Simulation summary

crystal  symmetry  theory  remark  ΔH_f [eV/atom]
Ti₄AlC₂S  P-6m2, No. 187  RPA@r2SCAN  -  -1.1
SnPtGe  F-43m, No. 216  RPA@r2SCAN  -  -0.3
AgGaC₄N₄  P-43m, No. 215  vdW-DF3-opt2  -  0.4
Ca2SnS3  Immm  optB86b-vdW  doubtful: it includes the strain energy of another functional's geometry  -1.8
Ca4BiTe2I  I4/mmm  PET-OMat-S (machine-learned potential)  -  -1.4
Sc₃VRu₄  P4/mmm, No. 123  HSE06  -  -0.7
Pb3SnS4  R-3m  HSE06  -  -0.5
ordered In₀.₅Al₀.₅Te  I4/mcm, No. 140  HSE06  -  -0.5
K₃Cu₃Sb₂  R-3m, No. 166  PBEsol  -  -0.2
TiSnPtSe6  P3m1  rev-vdW-DF2  -  -0.6
In₅NP₂As₂  R3m, No. 160  HSE06  -  -0.1
Rb₃K₃TeS₂Se₃  R3, No. 146  HSE06  -  -1.0
CsAuS2  P4/mbm  r2SCAN+D3(BJ)  doubtful: it includes the strain energy of another functional's geometry  -0.7
ZrWAg  P4/nmm, No. 129  MS2  doubtful: it relaxed to a cell whose proportions differ from the given one's by over 8%  0.0
NaLiTe  P4/nmm  LDA  -  -1.0
Mo₄Al₃Pt  Cmm2, No. 35  PET-OMat-S (machine-learned potential)  -  -0.2